DFT results

Within r2SCAN+rVV10, the (1 1 0) surface plane of tetragonal Ni$_{2}$Pt$_{3}$Co$_{2}$Fe (#99) (9.4 Å film) is found to have a total magnetic moment per atom of 1.25 μ_B/atom. rhombohedral GaCu$_{2}$PtSc$_{4}$ (#166) was studied in HSE06 hybrid DFT, where its computed bandgap energy equals 0.00 eV. rhombohedral ordered Mg$_{0.25}$Cd$_{0.5}$Zn$_{0.25}$S (#160) was studied in HSE06 hybrid DFT, where its formation energy equals -1.01 eV atom⁻¹. Within r2SCAN meta-GGA, orthorhombic Au$_{3}$Rh$_{2}$NiAg$_{6}$ (#65) is found to have an average distance from Rh to its 12 nearest neighbors of 2.800 Å. A neutral Ni vacancy in LaNiRhSn2 (P4/nmm) (30-atom cell, from the pure elements) was studied in r2SCAN+rVV10 (remark: doubtful: it includes the strain energy of another functional's geometry), where its ΔE$_{f}$ equals 0.87 eV. Within optB88-vdW, a thin (110)-oriented layer of BiAgMg (about 12 Å thick, with Au for the outermost Ag) is found to have a DOS within ~0.2 eV of E$_{F}$ of 0.256 states/eV per atom. Pb incorporated on the Ag sublattice in tetragonal Ag$_{2}$Au$_{4}$La (#139) (25% Pb) was studied in r2SCAN+SOC, where its DOS within ~0.4 eV of E$_{F}$ equals 0.396 states/eV per atom. The (0001) surface of hexagonal LaBr3 (P63/m) (11.1 Å film) was studied in sX-LDA, where its conduction band minimum below the vacuum level equals 3.19 eV. Ga7N4P3 (R3m) was studied in PET-OMAD-S (machine-learned potential), where its formation energy equals -0.30 eV atom⁻¹. Within WC, Zn incorporated on the Ag sublattice (next to 8 Ag and 4 Sn) in triclinic Sn$_{2}$Ag$_{5}$ (#2) (1 in 20) is found to have a DOS within ~0.4 eV of E$_{F}$ of 0.303 states/eV per atom. Within GFN1-xTB (tight binding), P substituting for S (6-fold site) in Nb3S4 (P63/m) (1 in 16) is found to have a DOS within ~0.4 eV of E$_{F}$ of 0.950 states/eV per atom. The (1 1 0) surface plane of orthorhombic NaO (#64) (10.7 Å film) was studied in r2SCAN+D3(BJ)-ATM, where its computed smallest valence-to-conduction band gap at the same k-point equals 2.601 eV.